r²SCAN+rVV10 run on ferroelectric Pca2_1 Hf₀.₅Zr₀.₅O₂(001) film sandwiched between Ti-terminated TiN(111) electrodes under short-circuit conditions, 8 cation layers, ordered alloy, rock-salt TiN pseudomorphic to the film, abrupt, single domain, P = 0 for cubic fluorite, electrode metal of the first plane at the top interface substituted by Ta, P pointing at the top interface (remark: the same calculation in HSE06 missed its lab check) finished: electron Schottky barrier height with polarization pointing away from the interface = 0.95 eV, electron SBH at the interface on the head side of the polarization vector = 1.33 eV, p-type SBH (polarization away from the interface) = 3.66 eV, EF − EV at the interface that the polarisation points towards = 3.29 eV